Within r2SCAN, tetragonal hafnium nitride (Hf$_5$N$_4$) [I4/m, No. 87] is found to have a formation energy of -1.7 eV/atom.
Within r2SCAN, rhombohedral Lu$_3$Fe$_7$Co$_2$ intermetallic [R-3m, No. 166] is found to have a formation energy of -0.1 eV/atom.
Within r2SCAN, MgTa2O6 [P42/mnm] is found to have a formation energy of -3.1 eV/atom.
Within r²SCANh, tetragonal silver copper indium sulfide (AgCu$_7$In$_8$S$_{16}$) [I-4, No. 82] is found to have a formation energy of -0.7 eV/atom.
monoclinic gallium aluminum antimonide (GaAl$_2$Sb$_3$) [Cc, No. 9] was studied in r2SCAN, where its formation energy equals -0.3 eV/atom.
trigonal erbium silver telluride (ErAgTe$_2$) [P3m1, No. 156] was studied in HSE06, where its formation energy equals -1.1 eV/atom.
iron pyrite (FeS$_2$) (no spin) was studied in r2SCAN, where its formation energy equals -0.5 eV/atom. In experiments on FeS2 (pyrite, Pa-3), the formation enthalpy is -178 kJ/mol (298 K).
monoclinic barium scandium antimonide (Ba$_3$ScSb$_3$) [P2$_1$/c, No. 14] was studied in r²SCAN+rVV10, where its formation energy equals -1.3 eV/atom.
Within r2SCAN, tetragonal MnCoAl intermetallic [I4mm, No. 107] is found to have a formation energy of -0.4 eV/atom.
Within r²SCAN+rVV10, monoclinic silver zinc gallium telluride (AgZnGaTe$_3$) [Cm, No. 8] is found to have a formation energy of -0.4 eV/atom.
Within r²SCAN+rVV10, tetragonal barium platinum germanide (BaPt$_4$Ge$_2$) [P4$_2$/mnm, No. 136] is found to have a formation energy of -0.6 eV/atom.
Within r²SCAN+rVV10, monoclinic lead tin tantalum telluride (Pb$_8$Sn$_7$TaTe$_{16}$) [Cm, No. 8] is found to have a formation energy of -0.3 eV/atom.
Within optB86b-vdW, orthorhombic calcium cadmium arsenide (Ca$_2$CdAs$_2$) [Cmc2$_1$, No. 36] is found to have a formation energy of -1.0 eV/atom.
Within r2SCAN, monoclinic La$_2$C$_2$Te [C2/c, No. 15] is found to have a formation energy of -1.0 eV/atom.
Sr2LaTa3O11 [Imm2] was studied in r2SCAN, where its formation energy equals -3.4 eV/atom.
tetragonal Ta$_4$Os intermetallic [I4/m, No. 87] was studied in r2SCAN, where its formation energy equals -0.3 eV/atom.
YAlC [Cmcm] was studied in r²SCAN+D4, where its formation energy equals -0.3 eV/atom.
Within r²SCAN+rVV10, Y5Pb3 [P63/mcm] is found to have a formation energy of -0.8 eV/atom. As measured, Y5Pb3 (P63/mcm) has a formation enthalpy of -535.2 kJ/mol (direct isoperibol calorimetry).
Within r²SCAN+rVV10, tetragonal Ba$_8$Ag$_7$InTe$_8$F$_8$ [I-4m2, No. 119] is found to have a formation energy of -2.2 eV/atom.
orthorhombic barium zinc oxide (BaZn$_2$O$_3$) [Immm, No. 71] was studied in PBEsol, where its formation energy equals -1.9 eV/atom.
orthorhombic magnesium boride (MgB$_4$) [Pnma, No. 62] was studied in r2SCAN, where its formation energy equals -0.2 eV/atom. Experiment gives it a formation enthalpy of -105.02 kJ/mol (powder, 298.15 K, equilibrium pressure).
Within r2SCAN, tetragonal lithium copper aluminum telluride (LiCuAl$_2$Te$_4$) [I-4, No. 82] is found to have a formation energy of -0.6 eV/atom.
MnGa2Se4 [I-4] was studied in r2SCAN, where its formation energy equals -0.8 eV/atom.
orthorhombic lanthanum scandium selenide (LaScSe$_3$) [Pnma, No. 62] was studied in HSE06+D3, where its formation energy equals -2.2 eV/atom.
Within r²SCAN+rVV10, rhombohedral CuAlP$_2$S$_6$ [R3, No. 146] is found to have a formation energy of -0.5 eV/atom.
KMgBi [P4/nmm] was studied in r2SCAN, where its formation energy equals -0.6 eV/atom.
Within r2SCAN, hexagonal LaMgGa$_4$ intermetallic [P6/mmm, No. 191] is found to have a formation energy of -0.5 eV/atom.
tetragonal TiFePt$_2$ intermetallic [P4/mmm, No. 123] was studied in r2SCAN, where its formation energy equals -0.8 eV/atom.
Within HSE06, monoclinic magnesium mercury telluride (MgHg$_2$Te$_3$) [Cc, No. 9] is found to have a formation energy of -0.5 eV/atom.
Within r2SCAN, tetragonal lead gold fluoride (PbAu$_2$F$_8$) [I422, No. 97] is found to have a formation energy of -1.6 eV/atom.
Within r²SCAN+rVV10, orthorhombic YPtCu intermetallic [Cmcm, No. 63] is found to have a formation energy of -0.8 eV/atom.
Within r2SCAN, tetragonal platinum indium germanide (Pt$_5$InGe) [P4/mmm, No. 123] is found to have a formation energy of -0.5 eV/atom.